Simulation summary

r²SCAN+U run on Co3V(PO4)4 in Pm finished: shear modulus = 53.8 GPa, Young's modulus E = 127 GPa, Poisson's ratio σ = 0.18, density = 3.75 g cm⁻³, hydrostatic bulk modulus = 65.8 GPa, universal elastic anisotropy index = 0.32
r²SCAN+SOC run on C7H15N3O5 in P21 finished: spin-splitting energy ΔE (VB) = 0.00 meV, magnitude of the conduction-band spin splitting = 1 meV
r²SCAN+rVV10 run on Cs2HgCl in Cmcm finished: average QTAIM atomic volume of Cs = 44.7 Å^3, average QTAIM atomic volume of Hg = 46.2 Å^3, average QTAIM atomic volume of Cl = 41.3 Å^3
r²SCAN+SOC run on AgV2O6H in C2/c finished: bandgap (r2SCAN, SOC included) = 1.94 eV
r²SCAN shifted to the HSE06 gap run on RbEr2Cu3Se5 in Cmcm finished: long-wavelength refractive index = 2.69, optical dielectric constant = 7.25, index of refraction n for 589 nm light = 3.01, long-wavelength Δn = 0.130, refractive-index anisotropy at 589 nm = 0.193, photon energy at which the direct absorption coefficient reaches 1 μm⁻¹ = 2.42 eV
r²SCAN run on YSc2Ga4 in I4/mmm finished: interband ε2 at 3 eV = 11, interband ε2 at 5 eV = 11
r²SCAN run on ScHf4NbSi4 in P4/m finished: number of electrons in occupied 3d states per Sc atom = 1.9, occupied Sc 3d band centre relative to EF = -1.48 eV, number of electrons in occupied 5d states per Hf atom = 3.2, occupied Hf 5d band centre relative to EF = -2.29 eV, number of electrons in occupied 4d states per Nb atom = 4.3, occupied Nb 4d band centre relative to EF = -1.76 eV
r²SCAN run on CaHf4Rh5 in P4/mmm finished: DOS at the Fermi level (SOC included) = 0.62 per eV per atom, cohesive energy with SOC = 6.11 eV per atom
r²SCAN run on YHf3Al8 in R3m finished: number of electrons in occupied 4d states per Y atom = 2.4, occupied Y 4d band centre relative to EF = -2.25 eV, number of electrons in occupied 5d states per Hf atom = 3.1, occupied Hf 5d band centre relative to EF = -2.02 eV, number of electrons in occupied 3p states per Al atom = 2.3, occupied Al 3p band centre relative to EF = -3.90 eV
r²SCAN+U run on Ac3FeGa2O9 in P-3m1 finished: mean atoms-in-molecules (AIM) charge on Fe = 1.91 e, mean atoms-in-molecules (AIM) charge on Ga = 2.00 e, mean atoms-in-molecules (AIM) charge on Ac = 2.29 e, mean atoms-in-molecules (AIM) charge on O = -1.42 e
r²SCAN shifted to the HSE06 gap run on cryolite-type potassium hexafluoroyttrate in P21/c finished: long-wavelength refractive index = 1.40, optical dielectric constant = 1.95, index of refraction n for 589 nm light = 1.40, long-wavelength Δn = 0.005, refractive-index anisotropy at 589 nm = 0.005, Abbe number Vd = 99
r²SCAN run on Sc3Ag2Zn in P-3m1 finished: interband ε2 at 3 eV = 8.5, interband ε2 at 5 eV = 6.6
r²SCAN+rVV10 run on Cs2InI5 in I4mm finished: ab-plane effective electron mass = 0.39 m_e, electron effective mass me* along the c direction = 0.64 m_e
r²SCAN+rVV10 run on BaAg6Te4 in Cm finished: NN Ag–Te separation = 2.74 Å, NN Ba–Te separation = 3.44 Å
r²SCAN run on Sr2Pd3Zn4Ga in P-4m2 finished: Sr-4d N(EF) per eV per Sr atom = 0.48, Pd-4d N(EF) per eV per Pd atom = 0.18, Zn-3d N(EF) per eV per Zn atom = 0.010, Ga-4s N(EF) per eV per Ga atom = 0.053, Ga-4p N(EF) per eV per Ga atom = 0.84
r²SCAN shifted to the HSE06 gap run on BaSr2(PO4)2 in R-3m finished: long-wavelength refractive index = 1.72, optical dielectric constant = 2.96, index of refraction n for 589 nm light = 1.73, long-wavelength Δn = 0.001, refractive-index anisotropy at 589 nm = 0.001, Abbe number Vd = 73
r²SCAN run on Sc6RuAs2 in P-62m finished: average QTAIM atomic volume of Sc = 13.1 Å^3, average QTAIM atomic volume of Ru = 38.4 Å^3, average QTAIM atomic volume of As = 32.2 Å^3
r²SCAN run on Y2RhAs2 in P63/mmc finished: Y-4d N(EF) per eV per Y atom = 0.34, Rh-4d N(EF) per eV per Rh atom = 1.25, As-4s N(EF) per eV per As atom = 0.008, As-4p N(EF) per eV per As atom = 0.38
r²SCAN run on NbCrMnGa in F-43m finished: real permittivity ε′ at 633 nm = 23, imaginary dielectric function ε2(633 nm) = 25
r²SCAN+rVV10 run on YSb2 in Pnma finished: maximum ρλ over the transport axes = 59.5 ×10⁻¹⁶ Ω m²
HSE06 run on Lu3IrO7 in P21/m finished: theoretical band gap = 1.81 eV
r²SCAN+rVV10 run on Au3Sn2Sb2 in C2/m finished: bulk modulus B = 81 GPa
r²SCAN run on Sr3Ni3Ga8 in Immm finished: interband ε2 at 3 eV = 14, interband ε2 at 5 eV = 6.3
r²SCAN run on SrTe2O5 in P21/c finished: n-type DOS effective mass = 1.1 m_e, 300 K effective density of conduction-band states NC = 2.9e+19 per cm³, energy separation to the next conduction band = 0.09 eV, hole effective mass mp* = 5.7 m_e, hole DOS mass mdh = 4.1 m_e, effective density of states in the valence band at 300 K = 2.1e+20 per cm³